Computed values

Formula	Space group	Case	Theory	Remark	Result
InSnF3 (indium tin fluoride)	Cm	-	r2SCAN+rVV10	-	magnetization M 0.00 Bohr magnetons per atom
intermetallic LaRh3Ga2 (21-31) surface	P6/mmm	-	r²SCAN	-	γ_surf 1.62 J/m2
mitrofanovite Pt3Te4	-	-	r2SCAN+rVV10	-	K_0 65 GPa
Sr3CaMn3TiO12 (001) surface	Pma2	-	r²SCAN	may be polar	γ_surf 1.23 J/m2
Ni2SiO4 (100) surface	Fd-3m	-	r2SCAN+U+rVV10	may be polar	γ_surf 2.64 J/m2
PrSmSi	I4/mmm	-	r2SCAN+rVV10	-	formation energy per atom -0.55 eV per atom
NaGaTe2 (sodium gallium telluride)	I4/mcm	-	r2SCAN+rVV10	-	m*_DOS,e 0.22 mₑ; hole density-of-states effective mass 1.47 mₑ; minimum CB to CB+1 separation ΔE_min around the CBM 2.78 eV; electron effective mass in the lightest direction 0.21 mₑ; heaviest principal electron mass 0.24 mₑ; abs(E_c↑ − E_c↓) 0.00 eV
Mn3Ge5Br16	Cm	gap: HSE06, wavelength: 589, thickness: 500	r2SCAN with independent particles and HSE06's gap, at long wavelengths	-	independent-particle refractive index in the long-wavelength limit 2.11; long-wavelength birefringence in the independent-particle approximation 0.050
Ho3GeSe2 (103) surface	Immm	-	r2SCAN+rVV10	-	γ_surf 0.90 J/m2
intermetallic Ca2AgAu2 (112) surface	Immm	-	RPBE	-	ΔE_H (RPBE) -0.03 eV
Cd4MnTe5 (cadmium manganese telluride)	I-4	-	r2SCAN+rVV10, for its lowest face	-	γ_s 0.40 J/m2; E_vac − E_VBM for this surface 5.55 eV
Cu2CdSiSe4	Pmn21	gap: HSE06, wavelength: 589, thickness: 500	r2SCAN with independent particles and HSE06's gap, at long wavelengths	-	independent-particle refractive index in the long-wavelength limit 2.67; long-wavelength birefringence in the independent-particle approximation 0.056
intermetallic MgAuCd2	I4/mmm	-	r²SCAN	-	theoretical density 9.69 g/cm³; E_hull (compound itself excluded from the hull) 80 meV atom⁻¹; cohesive energy 2.04 eV per atom; N(E_F) 0.30 per eV per atom
intermetallic Fe2Co5Ni5	C2/m	-	r²SCAN	-	elongation ratio of the Wulff shape 1; flatness of the minimum-surface-energy crystal shape 1.02; Wulff-shape surface energy Σγ_hkl A_hkl/ΣA_hkl 2.40 J/m2; energy of formation of a 5 nm nanocrystal 0.171 eV per atom; sphericity Ψ of the equilibrium particle shape 0.94
BaNd2Cr2O7 (barium neodymium chromium oxide)	I4/mmm	-	r²SCAN	-	K_0 171 GPa
LiInF4 (lithium indium fluoride)	Pbcn	-	HSE	-	calculated minimum direct energy gap 6.64 eV; calculated electronic band gap E_g with SOC included 6.64 eV; theoretical density 4.65 g/cm³; E_hull (compound itself excluded from the hull) -7 meV atom⁻¹